Computed values

At the HISS level, interstitial H in Si2N2O (Cmc21) (net spin 0 μB at charge +1 and 1 μB at charge 0) (remark: one charge is never the lowest (negative U)) shows a ΔQ (+1/0) of 2.06 amu^½ Å and a maximum atomic displacement between charge states +1 and 0 of 1.35 Å.
According to r2SCAN+rVV10, HfO2:Lu,Ta (12.5 and 12.5 cat%, respectively) in the monoclinic P21/c phase (σ = 0, single SQS configuration, Hf24Lu4Ta4O64) has a lattice angle β of 99.2 deg and a cell volume normalised by the number of cation sites of 34.31 Å^3.
According to RPBE//rev-vdW-DF2, SiHF2 on δ-Ni2Si(100), Ni-terminated, in the b < a < c axis setting (remark: the same calculation in rev-vdW-DF2 missed its lab check) has a ΔE_f (vs. HF(g), SiH4(g), H2(g)) of -3.19 eV.
At the HISS level, one N atom replacing one O atom in a-InGaZnO4 (on the oxygen site formerly bound to gallium at 1.86 Å, indium at 2.17 Å and zinc at 2.18 and 2.19 Å) (remark: a learned potential made the glass; not checked against measurements, and a related check on crystals missed; one site in one model) shows a reaction energy ΔE for V_O (charge 0) + ½N2 → filled site (charge -1) with E_F at the conduction band minimum (negative if favourable) of -0.43 eV and a reaction energy ΔE for V_O (charge +2) + ½N2 → filled site (charge -1) with E_F at the conduction band minimum (negative if favourable) of -1.20 eV.
At the LAK on r2SCAN geometries level, the nearest metal to an H on metal at interstitial H (charge -1) in amorphous ternary oxide containing indium and gallium in a mole ratio of 1 to 1 (remark: such values missed their lab check, which had only other elements; a learned potential made the glass; some sites include a lasting rearrangement of the glass; most sites probably have a lower form) shows a ¹¹⁵In C_Q magnitude (mean of 6 In sites) of 262 MHz, a min abs(C_Q) for ¹¹⁵In over 6 sites where that atom is In of 175 MHz, a highest absolute value of C_Q(¹¹⁵In) across 6 sites occupied by indium of 399 MHz and a standard deviation (1σ) of the magnitude of the ¹¹⁵In quadrupolar coupling constant C_Q over 6 In sites of 90 MHz.
At the LAK + Landauer transport level, O at the symmetric Σ5 (310)[001] tilt GB in Mo (bcc) (interstitial site, solute coverage 3.19 atoms/nm²) (remark: the same calculation in r2SCAN missed its lab check on pure metals' clean boundaries) shows an impurity-induced excess boundary resistance (resistance × area) of 0.347 fΩ m², an area-specific resistance of 1.05 fΩ m², an electron reflection coefficient R (mean) of 55.4 % and a Landauer conductance per unit cross-sectional area of 0.5277 ×10¹⁵ S/m².
At the r2SCAN on r2SCAN+rVV10 geometries level, a surface Zr atom (bonded to 6 O and H; 1.3 Å below the adsorbate-free surface's top heavy atom) beside intact adsorbed HfCp(NMe2)3 on clean m-ZrO2(-111) (θ = 0.75 nm⁻²) shows a ground-state partial charge on Zr from Bader analysis of 2.62 e.
At the HSE06 hybrid DFT level, O vacancy in the vicinity of the a-SiO2/a-HfO2 interface (a-HfO2 side, 5.5 Å from interface 1, site with 3 Hf nearest neighbors) (remark: one site in one model; shallow levels aren't counted; a lower structure may be missing) shows a stable defect charge at E_F − E_V = 0, with E_V that of a-HfO2 of 2 e and a q at E_F = E_CBM of amorphous HfO2 of 0.00 e.
At the ωB97X-D3(BJ) level, gaseous SiH2F⁺ (singlet, cation of: fluorosilyl radical) shows a harmonic frequency 1 of 6 (lowest to highest) of 685 cm^-1, a harmonic frequency 2 of 6 (lowest to highest) of 748 cm^-1, a harmonic frequency 3 of 6 (lowest to highest) of 929 cm^-1, a harmonic frequency 4 of 6 (lowest to highest) of 1056 cm^-1, a harmonic frequency 5 of 6 (lowest to highest) of 2335 cm^-1 and a harmonic frequency 6 of 6 (lowest to highest) of 2402 cm^-1.
According to LAK, a stack of amorphous Al2O3 between W(110) electrodes with 6.2 extra O atoms/nm² (interface number 2) (remark: one small model of the interface; the same calculation in HSE06 failed its lab check) has a Φ_Bn = E_C(oxide) − E_F(metal) of 1.25 eV.
According to HSE06 on r2SCAN geometries, an O atom (bonded to 2 In, 1 Ga and 1 Zn at 1.94 to 2.23 Å) in amorphous In-Ga-Zn oxide (In:Ga:Zn = 2:2:1) (defect-free, quenched sample 2) (remark: such values missed their lab check; a learned potential made the glass) has a ¹⁷O quadrupolar coupling constant C_Q of -1.92 MHz.
At the r2SCAN+rVV10 level, an adsorbed W3 cluster on the basal plane of monolayer 1T-HfS2 (lowest-energy 3D or upright configuration) shows a shortest W-W internuclear distance in the cluster of 2.34 Å, a min. distance to a surface sulfur atom of 2.33 Å, a cluster net charge from Bader analysis of 1.42 e, a net Hirshfeld spin moment of the cluster of 0.0 μB and a cluster adhesion energy referenced to the unrelaxed gas-phase cluster in its supported shape (positive means bound) of 6.64 eV.
According to transition-state theory on RPBE//r2SCAN+rVV10, the reaction AsH3(g) → AsH2* + H* (dissociative adsorption; AsH2 goes to the Ga atom and H to the As atom) at a threefold atom at the trench's edge and the dimer atom that it bears (bare Ga and bare As) on clean GaAs(001)-β2(2×4) (2.55 nm² cell) (remark: r2SCAN+rVV10 missed its lab check on barriers) has a base-10 logarithm of the per-site rate (s⁻¹, per free site) of barrier crossing from the gas at 1 Torr and 400 °C of -4.6, a base-10 logarithm of the per-site rate (s⁻¹, per free site) of barrier crossing from the gas at 1 Torr and 550 °C of -3.2 and a base-10 logarithm of the per-site rate (s⁻¹, per free site) of barrier crossing from the gas at 1 Torr and 700 °C of -2.3.
At the scalar-relativistic Hartree-Fock level, an isolated system of one neutral technetium atom and one neutral lead atom (lowest state identified, atoms colliding head-on, vs. initial relative kinetic energy) (remark: not checked against measurements; lacks spin-orbit coupling, which matters here) shows a distance of closest approach at 1 eV of 2.267 Å, a distance of closest approach at 3 eV of 2.134 Å, a distance of closest approach at 10 eV of 1.875 Å, a distance of closest approach at 30 eV of 1.596 Å and a distance of closest approach at 100 eV of 1.275 Å.
According to HSE06 on r2SCAN geometries, the intrinsic stacking fault (ISF) on (111) in InP (indium monophosphide) (F-43m, no. 216) (p-type, carrier concentration 10×10²⁰ cm⁻³) (remark: not checked against measurements; the cell has little or no gap) has a fault energy per unit area of 16.6 mJ/m².
According to HSE06 hybrid DFT, W on Ga's site near the interface of amorphous Al2O3 on amorphous InGaZnO4 (6.7 Å into the amorphous InGaZnO4 from interface 1) (remark: one site in one model; shallow levels aren't counted; includes a wider rearrangement of the stack) has a charge state stable throughout the band gap of amorphous InGaZnO4 of 3 e.
At the r2SCAN meta-GGA level, wurtzite-structure AlN containing 8.33 at.% calcium and 8.33 at.% hafnium relative to total cations ((0001) epitaxial film, +3% biaxial strain, alloy modeled by one Al40Ca4Hf4N48 SQS) (remark: the same calculation in HSE06 missed its lab check) shows a computed band gap E_g (counting any defect levels) of 2.9 eV.
According to ωB97M-V/SMD//B3LYP-D4, the aqueous cleavage of the Si-N bond of Si(NH2)3-NHSiH3 (a cluster model of silicon nitride) by water (helped by HF) (3 further explicit waters, etchant at 1 mol/L, associative path) (remark: this method missed its lab check) has a relative Gibbs energy of TS4 (Si-N bond breaking, 25 °C, separated reactants set to zero) of -11.2 kJ mol⁻¹ and a ΔG_PC relative to isolated reactants (T = 25 °C) of -84.7 kJ mol⁻¹.
At the transition-state theory on HSE06-D3(BJ)//r2SCAN+rVV10 level, the reaction Si-H* + HfCl4 → Si-HfCl3* + HCl (ligand exchange on a hydrogen-ended surface) on Si0.5Ge0.5(100)-(2×1):H surface (one H per dimer atom) (1.22 nm² supercell) (remark: not checked against measurements; one random arrangement of the alloy; the products lie above the transition state) shows a log10 of the rate constant in s⁻¹ from the adsorbed state at 300 °C of -0.4 and a log10 of the rate constant in s⁻¹ from the adsorbed state at 400 °C of 1.7.
At the DFT (PBEsol) level, a 5-atom W cluster on bare β-Si3N4(0001) (unreacted with the surface) (remark: the same calculation in r2SCAN+rVV10 missed its lab check; an atom lies within the surface; the surface is metastable, as it has a lower form; the flat form isn't level) shows an energy of the heaped or upright form less the flat-lying form of 0.00 eV.
According to r2SCAN+rVV10, the etch step *Ti + *NH2 + HF(g) → *Ti-F + NH3(g) (HF turning NH2 into NH3; once the site has reacted with 1 HF) on TiN(111), with a full layer of NH in the places of the next N (0.93 nm² supercell) (remark: not checked against measurements) has an adsorption energy of the unreacted molecule (negative = exothermic) of -0.54 eV, a reaction energy ΔE = E(separated products) − E(separated reactants) of 0.45 eV, a reaction energy ΔE = E(separated products) − E(separated reactants), best site found of -1.41 eV and an energy of reaction from the isolated reactants to the adsorbed products, without desorption of -0.62 eV.
At the ωB97M-V//ωB97X-D3(BJ) level, gas-phase NH3 elimination from TiF4(NH3)⁻ yielding TiF4⁻ (remark: not checked against measurements) shows a reaction energy for dissociation at 0 K of 0.23 eV.
At the DFT (PBEsol) level, the (302)[010] STGB in rutile SnO2 (remark: not checked against measurements; a lower structure may exist) shows an interfacial work of separation of 1.55 J/m2.
According to ωB97M-V//ωB97X-D3(BJ), anion dissociation (NbF2Cl3⁻ → NbF2Cl2⁻ + Cl, gas phase) (remark: not checked against measurements; a ground state's spin is unsure) has a reaction energy for dissociation at 0 K of 4.34 eV.
According to r2SCAN meta-GGA, NiAl (nickel monoaluminide) (Pm-3m, no. 221) (sheared along [11-1] on (123), cell otherwise free to relax) has a volume strain ε_V under 21% applied shear strain of 1.4 %, a volume strain ε_V under 24.5% applied shear strain of 1.8 %, a volume strain ε_V under 27% applied shear strain of 2.1 %, a volume strain ε_V under 28% applied shear strain of 2.2 %, a volume strain ε_V under 29.8% applied shear strain of 2.3 % and a volume strain ε_V under 31.5% applied shear strain of 2.5 %.
According to r2SCAN meta-GGA, Te-doped InP (F-43m, 3.1×10²⁰ cm⁻³, 1.56% of P sites substituted) (neutral dopant repeated periodically, cell clamped at the dopant-free r2SCAN+rVV10 lattice, SO coupling ignored) (remark: the same calculation in HSE06 missed its lab check) has a computed ΔE_g (undoped host, same electron density, jellium background) of -0.005 eV.
According to r2SCAN meta-GGA, Cl substituting for Si at the coincidence interface of tetragonal MoSi2(110) with Ta-terminated WC-type TaN(0001) (substituting on the most compressed Si site, one solute atom per 0.71 nm², matched at 4:9 surface cells, rotated by 0.1°, TaN strained by 2.8% and 2.5%) (remark: not checked against measurements; an idealized interface, with no sites tried inside the TaN) has a segregation energy relative to a substitutional site in bulk MoSi2 (negative = favorable segregation) of -0.04 eV.
According to r2SCAN meta-GGA, hafnium lead carbide MAX phase (remark: not checked against measurements) has an a-axis ρ₀λ figure of merit in the constant-mean-free-path approximation of 9.97 ×10⁻¹⁶ Ω m², a ρλ along the c axis at constant λ of 38.2 ×10⁻¹⁶ Ω m² and a (ρ₀λ)_avg, average over transport directions, constant mean free path of 13.2 ×10⁻¹⁶ Ω m².
At the DD-r2SCAN level, a rhodium-on-hafnium substitution in monoclinic hafnium(IV) oxide (P21/c, no. 14) (spin state with total moment 1 μB for defect charge -2 and 0 μB for defect charge -3, metastable form of the defect at charge -2) (remark: such values missed their lab check) shows a reorganization energy in charge state -2, from the optimized geometry of charge state -3 of 0.99 eV, a Huang–Rhys factor in charge state -2, starting from the geometry of charge state -3 of 29, an effective phonon energy at charge -2, -2/-3 configuration coordinate of 27 meV, a reorganization energy in charge state -3, from the optimized geometry of charge state -2 of 0.95 eV, a Huang–Rhys factor in charge state -3, starting from the geometry of charge state -2 of 28 and an effective phonon energy at charge -3, -2/-3 configuration coordinate of 27 meV.
According to r2SCAN ΔSCF, the O atom (of those within 4 Å) whose 1s level changes most at interstitial H (charge -1) in a-In–Ga–Zn–O with cation ratio In:Ga:Zn = 4:1:1 (remark: not checked against measurements; a learned potential made the glass; without the cell's charged background, about 0.2 eV higher per unit of positive charge; some sites aren't minima in HSE06; some sites include a lasting rearrangement of the glass; most sites probably have a lower form) has an average O 1s chemical shift from the mean oxygen binding energy in the defect-free film (16 sites) of -0.34 eV, an O 1s chemical shift with respect to the average O 1s binding energy in the defect-free film, lowest of 16 sites of -1.00 eV, a shift in O 1s core-electron binding energy (ΔCEBE) from the O average of the film without defects, maximum of 16 sites of 0.32 eV, an average O 1s BE shift for the 3 sites with 2 In and 1 Zn nearest neighbors (vs. the O mean in the defect-free film) of -0.73 eV and an O 1s core-level shift (CLS) averaged over the 3 sites with 4 In as bonded neighbours and referenced to the mean O binding energy in the defect-free film of -0.11 eV.
According to optB88-vdW//rev-vdW-DF2, CH3CH(CH2)NC(CH3)O(ads) → CH3CH(CH)NC(CH3)O(ads) + H(ads) on the Co(0001) surface (remark: the same calculation in rev-vdW-DF2 missed its lab check) has an activation energy from the adsorbed reactant of 0.53 eV.
At the unimolecular rate theory on CCSD(T)//PBE0-D3(BJ) level, gaseous Al(MeCp)(CH3)2 (10 Pa diluted in 100 Pa N2) (remark: the same calculation in ωB97M-V missed its lab check on main-group rates) shows an upper bound on the total one-step unimolecular decomposition rate constant, as log10(k/s⁻¹), at 100 °C of -13.0, an upper bound on the total one-step unimolecular decomposition rate constant, as log10(k/s⁻¹), at 200 °C of -7.5, an upper bound on the total one-step unimolecular decomposition rate constant, as log10(k/s⁻¹), at 300 °C of -3.9, an upper bound on the total one-step unimolecular decomposition rate constant, as log10(k/s⁻¹), at 400 °C of -1.3 and a lower bound on decomposition temperature T_dec, defined by a total one-step unimolecular rate of 0.01 s⁻¹ of 370 °C.